Simulation summary

compound, space group, case, functional, remark, result
trigonal IrGe₄ (iridium germanide), P3₁21, -, vdW-DF3-opt1, -, density of states N(E) averaged over approximately EF ± 0.4 eV 0.252 states/eV per atom
rhombohedral intermetallic MgScPd₄Sn₂, R3̄m, "neutral tin-site vacancy, 32-atom cell", r²SCAN, -, density of states N(E) averaged over approximately EF ± 0.4 eV 0.409 states/eV per atom
rock salt TiN, Fm3̄m, "rhodium at the titanium position, 1 in 16", optB88-vdW, -, density of states N(E) averaged over approximately EF ± 0.4 eV 0.496 states/eV per atom
cubic Ti₂Co₆B (titanium cobalt boride), Fm3̄m, "platinum at the cobalt position, 1 in 24", r2SCAN+rVV10, doubtful, density of states N(E) averaged over approximately EF ± 0.4 eV 0.382 states/eV per atom; spin polarization P close to the Fermi level -46.07 %; net spin magnetisation per cell 10.79 μ_B; maximum atom-resolved spin moment 0.865 μ_B
tetragonal Ag₂PO₄, I4/mmm, -, HSE, -, density of states N(E) averaged over approximately EF ± 0.4 eV 0.324 states/eV per atom
SrCa2Cu9, C2/m, -, optB88-vdW, -, density of states N(E) averaged over approximately EF ± 0.4 eV 0.437 states/eV per atom
tetragonal intermetallic MnIrPt₂, P4/mmm, "neutral manganese-on-platinum antisite, 32-atom cell", LDA, -, density of states N(E) averaged over approximately EF ± 0.4 eV 0.924 states/eV per atom; spin polarization P close to the Fermi level 5.32 %; net spin magnetisation per cell 2.606 μ_B; maximum atom-resolved spin moment 3.488 μ_B
cubic intermetallic TaRhCu₄, F4̄3m, "palladium at the copper position, 3.12% Pd", r²SCAN, -, density of states N(E) averaged over approximately EF ± 0.4 eV 0.394 states/eV per atom
Co2PdCuO, P4/mmm, -, LDA+U, -, density of states N(E) averaged over approximately EF ± 0.4 eV 0.282 states/eV per atom; spin polarization P close to the Fermi level -34.15 %; maximum atom-resolved spin moment 1.636 μ_B
tetragonal intermetallic BaMgGa₃, I4̄m2, -, r²SCAN, -, density of states N(E) averaged over approximately EF ± 0.4 eV 0.323 states/eV per atom
NaCl-type InAs, -, "tungsten at the indium position, 1 in 16", r²SCAN, -, density of states N(E) averaged over approximately EF ± 0.4 eV 0.409 states/eV per atom
monoclinic Sc₆Hf₃TiN₈ (scandium hafnium titanium nitride), Cm, -, r²SCAN, -, density of states N(E) averaged over approximately EF ± 0.4 eV 0.344 states/eV per atom; Sc₃Hf₂N₄–Sc₃Ti₂N₄ mixing energy (R3̄m endmembers as reference) 3.724 meV atom⁻¹
tetragonal CuNi₅Te₈ (copper nickel telluride), I4̄m2, "magnesium at the nickel position (4-fold site), 1 in 10", HSE, -, density of states N(E) averaged over approximately EF ± 0.4 eV 0.492 states/eV per atom
orthorhombic intermetallic Sr₂In₃, Fdd2, "neutral strontium-site vacancy, 30-atom cell", r2SCAN+SOC, -, density of states N(E) averaged over approximately EF ± 0.4 eV 0.563 states/eV per atom
MgLaScIn, F-43m, -, r²SCAN, -, density of states N(E) averaged over approximately EF ± 0.4 eV 0.716 states/eV per atom
triclinic Y₂Nb₂C₃ (yttrium niobium carbide), P1̄, -, HISS, -, density of states N(E) averaged over approximately EF ± 0.4 eV 0.304 states/eV per atom
MgHf4S8, C2/m, "neutral Hf vacancy (site 2 of 2), 26-atom cell", r2SCAN+SOC, -, density of states N(E) averaged over approximately EF ± 0.4 eV 0.009 states/eV per atom
monoclinic BiSb₂GaTe₆, Cm, "neutral antimony-site vacancy (site 2 of 2), 30-atom cell", HISS, -, density of states N(E) averaged over approximately EF ± 0.4 eV 0.314 states/eV per atom
orthorhombic In₂ZnPdPt₂Ti₃, Amm2, "neutral platinum-site vacancy, 27-atom cell", GGA-PBEsol, -, density of states N(E) averaged over approximately EF ± 0.4 eV 0.738 states/eV per atom
hexagonal intermetallic Ni₃Fe, P6₃/mmc, "ruthenium at the iron position, 1 in 6", GGA-PBEsol, -, density of states N(E) averaged over approximately EF ± 0.4 eV 0.950 states/eV per atom; spin polarization P close to the Fermi level -44.02 %; net spin magnetisation per cell 26.31 μ_B; maximum atom-resolved spin moment 2.884 μ_B
tetragonal intermetallic WMo₁₄Al, P4/mmm, "neutral interstitial oxygen atom, 32-atom cell", OFR2, -, density of states N(E) averaged over approximately EF ± 0.4 eV 0.574 states/eV per atom
hexagonal intermetallic Nb₂FeGa₃, P6₃/mmc, "ruthenium at the iron position, 1 in 6", MVS, -, density of states N(E) averaged over approximately EF ± 0.4 eV 0.563 states/eV per atom; spin polarization P close to the Fermi level -30.83 %; net spin magnetisation per cell 11.34 μ_B; maximum atom-resolved spin moment 2.415 μ_B
hexagonal MoReSn₂S₈ (molybdenum rhenium tin sulfide), P6̄m2, -, r2SCAN+D3(BJ), -, density of states N(E) averaged over approximately EF ± 0.4 eV 0.224 states/eV per atom
tetragonal Rh₂PdSi₂ (rhodium palladium silicide), P4/mbm, "neutral palladium-site vacancy, 30-atom cell", r²SCAN, -, density of states N(E) averaged over approximately EF ± 0.4 eV 0.350 states/eV per atom
gamma AlTi, -, "ruthenium at the titanium position, 1 in 16", HSE, -, density of states N(E) averaged over approximately EF ± 0.4 eV 0.557 states/eV per atom
tetragonal intermetallic MgZrRuRh, P4mm, "lithium at the magnesium position, 1 in 8", HSEsol, -, density of states N(E) averaged over approximately EF ± 0.4 eV 0.339 states/eV per atom
orthorhombic PdCu₂Se₄ (palladium copper selenide), Imma, "neutral selenium-site vacancy (next to 2 Cu and 2 Pd), 28-atom cell", r²SCAN, -, density of states N(E) averaged over approximately EF ± 0.4 eV 0.579 states/eV per atom
Ba2SrAlO, P4/mmm, -, GGA-PBEsol, -, density of states N(E) averaged over approximately EF ± 0.4 eV 0.673 states/eV per atom; Hill shear modulus 22.44 GPa; Young's modulus (Voigt–Reuss–Hill average) 56.34 GPa; highest Gamma-point phonon wavenumber of the calculated cell 229.1 cm⁻¹; polycrystalline Poisson's ratio ν (Hill average) 0.255; polycrystalline longitudinal sound velocity 3.880 km s⁻¹
tetragonal intermetallic RuRh₃Co₂Al₆, P4/mmm, "neutral rhodium-site vacancy (next to 8 Al, 2 Co and 4 Rh), 48-atom cell", r²SCAN, -, density of states N(E) averaged over approximately EF ± 0.4 eV 0.319 states/eV per atom; spin polarization P close to the Fermi level 16.62 %; net spin magnetisation per cell 3.213 μ_B; maximum atom-resolved spin moment 0.648 μ_B
orthorhombic HfTi₃N (hafnium titanium nitride), Pmn2₁, "neutral titanium-site vacancy (13-fold site), 30-atom cell", GGA-PBEsol, -, density of states N(E) averaged over approximately EF ± 0.4 eV 0.910 states/eV per atom
Ti3VAl2C2, P-3m1, "P substituting for C (site 3 of 3), 25% P", MS-B86bl, -, density of states N(E) averaged over approximately EF ± 0.4 eV 0.484 states/eV per atom
tetragonal intermetallic Ti₃RhZn₂, P4mm, -, r²SCAN, -, density of states N(E) averaged over approximately EF ± 0.4 eV 0.656 states/eV per atom